InGaZnO4 (amorphous, low density, 5.53 g/cm³), O atom (bonded to 2 Ga and 1 Zn at 1.82 to 2.01 Å), pristine structure from quench run 6 | HSE06 on r²SCAN geometries (remark: such values missed their lab check; a learned potential made the glass) | ¹⁷O NMR quadrupolar coupling parameter C_Q: 5.17 MHz